First-principles data

GGA-PBE predicts that Ta2Mo2S5Se3 [Pm] (+1% biaxial strain in the (001) plane) (remark: doubtful) has a D(E) averaged from about 0.4 eV below to about 0.4 eV above EF of 0.448 states/eV per atom.
GGA-PBE predicts that Ni6ScAsP3 [P-6m2] (uniaxial [0001] strain of -2.4%) has a lattice parameter a of 6.763 Å, a cell length c of 3.466 Å, a theoretical density of 6.833 g/cm3, a nearest-neighbor distance averaged over all atoms of 2.321 Å, a minimum first-shell coordination distance d_min of Ni of 2.205 Å and a maximum distance from Ni to its first-shell neighbors of 2.761 Å.
GGA-PBE predicts that AlCuRbN2 [P-4m2] has an atomic volume of 17 Å3/atom.
PBE+D3(BJ) predicts that ordered HfS0.25Se1.5Te0.25 [P3m1] (uniaxial [1-100] strain of -3%) has a lattice parameter a of 3.633 Å, a cell length c of 24.62 Å, a theoretical density of 7.809 g/cm3, a nearest-neighbor distance averaged over all atoms of 2.639 Å, a minimum first-shell coordination distance d_min of Se of 2.625 Å and a maximum distance from Se to its first-shell neighbors of 2.684 Å.
As measured, SiC (cubic, F-43m) has a smallest direct gap of 6.0 eV (300 K). r²SCAN+rVV10 predicts that 4H-SiC [P63mc] has a computed smallest direct gap of 3.757 eV.
GGA-PBE gives ordered InGa0.5Al0.5O3 [Cm] (biaxially strained by +2% in the (001) plane) a computed smallest direct gap of 1.283 eV.
HSE gives VO2 [Fm-3m] a magnetic moment per atom of 0.3 Bohr magnetons per atom.
PBE+D3(BJ) predicts that GaTlSeTe [P-6m2] (biaxially strained by -3% in the (0001) plane) has a lattice parameter a of 4.002 Å, a cell length c of 16.77 Å, a theoretical density of 6.865 g/cm3, a nearest-neighbor distance averaged over all atoms of 2.627 Å, a minimum first-shell coordination distance d_min of Tl of 2.703 Å and a maximum distance from Tl to its first-shell neighbors of 2.841 Å.
LDA gives Cu3Au-type Pt3Sc a D(E) averaged from about 0.2 eV below to about 0.2 eV above EF of 0.717 states/eV per atom and a ⟨vF⟩ of 3.815 10⁵ m/s.
GGA-PBE predicts that a 2D form of VMn2SbTe5 (biaxially strained in plane by +3%) (remark: doubtful) has a work function of 4.9 eV.
In the lab, unstrained BaCoF4 (Cmc21) shows an ordered moment of 3.4 μB (for Co, 4.7 K). r²SCAN predicts that BaCoF4 [Cmc21] (-0.5% biaxial strain in the (001) plane) has a maximum local spin moment of 2.766 μ_B, an E_strain of 0.338 meV/atom and a mean in-plane normal stress in the tension-positive convention of -0.469 GPa.
r²SCAN gives a 2D form of VSe2 a nearest-neighbor distance averaged over all atoms of 2.499 Å, a thickness d from the bottommost to the topmost atom of 3.068 Å, a lattice parameter a of 3.416 Å and an average V-site bond length (6 nearest neighbors) of 2.499 Å.
r²SCAN predicts that ordered NbS1.5Se0.5 [P3m1] has a D(E) averaged from about 0.2 eV below to about 0.2 eV above EF of 0.863 states/eV per atom.
HSE predicts that Hg2ZnS2Se [I-4m2] has a computed smallest direct gap of 0.854 eV.
MACE-MPA-0 (machine-learned potential) gives Ni3Pt4Fe3Mn2 [Amm2] (uniaxial [001] strain of -3%) an atomic volume of 13 Å3/atom.
PBE0@PBE predicts that a sheet of Bi5SbSeTe8 (+0.75% uniaxial strain along a shortest lattice vector) has a computed smallest direct gap of 2.056 eV.
GGA-PBEsol predicts that thiospinel Ni2FeS4 has a formation energy from the elements of -0.5 eV atom⁻¹.
GGA-PBE predicts that Hf2PbBaO6 [P4/mmm] ((001) biaxial strain, ε∥ = -3%, ε⊥ = 0) has a CBM effective mass of 0.70 mₑ.
GGA-PBE predicts that Ga2CdZn2GeO8 [Cm] has a CBM effective mass of 0.16 mₑ.
PET-OMat-S (machine-learned potential) predicts that Al2Au2YK [Cm] has an atomic volume of 23 Å3/atom.
PET-OMat-S (machine-learned potential) predicts that ordered In0.1Ga0.1Al0.8As [Cm] (remark: without LO-TO splitting) has a highest-frequency Γ mode without LO–TO splitting of 370 cm-1.
WC predicts that Cu3NaO2 [R-3m] (pressurized to 2.5 GPa) has a computed band gap of 1.3 eV.
PBEsol+D3(BJ) gives B3 AlP (biaxially strained by +0.8% in the (001) plane) a CBM effective mass of 0.32 mₑ.
GGA-PBEsol gives Fe3Mn [P-6m2] a D(E) averaged from about 0.2 eV below to about 0.2 eV above EF of 1.205 states/eV per atom and a ⟨vF⟩ of 3.196 10⁵ m/s.
rigid-ion Morse (force field) gives TiSiO4 [Cmmm] (biaxially strained by +0.8% in the (010) plane) (remark: without LO-TO splitting) a highest-frequency Γ mode without LO–TO splitting of 941 cm-1.
GGA-PBE gives ordered Rb0.5K0.5MgF3 [P4/mmm] (biaxially strained by -0.8% in the (001) plane) an E_strain of 0.741 meV/atom and a mean in-plane normal stress in the tension-positive convention of -1.080 GPa.
PBE+U gives Mn3Cs2SiF12 [R-3m] a formation energy from the elements of -3.2 eV atom⁻¹.
PBE+U predicts that FeCdAg2F7 [Imma] has a lattice parameter a of 7.806 Å, a b lattice parameter of 11.02 Å and a cell length c of 7.911 Å.
LDA predicts that W2MoReS8 [P-6m2] (+4.5% shear strain between [1-100] and [0001]) has a D(E) averaged from about 0.4 eV below to about 0.4 eV above EF of 0.254 states/eV per atom and a maximum local spin moment of 0.000 μ_B.
HSE06@PBE gives Sn2ZnO3 [P4mm] a computed smallest direct gap of 2.145 eV.
GGA-PBE gives a 2D form of NiO a D(E) averaged from about 0.4 eV below to about 0.4 eV above EF of 0.860 states/eV per atom, a spin polarisation near the Fermi level of -45.35 % and a maximum local spin moment of 0.900 μ_B.
GGA-PBE predicts that ordered Ge0.8Sn0.2Se [R-3m] has a theoretical density of 5.639 g/cm3, a nearest-neighbor distance averaged over all atoms of 2.857 Å, a lattice parameter a of 4.055 Å, a cell length c of 49.89 Å and an average Ge-site bond length (6 nearest neighbors) of 2.843 Å.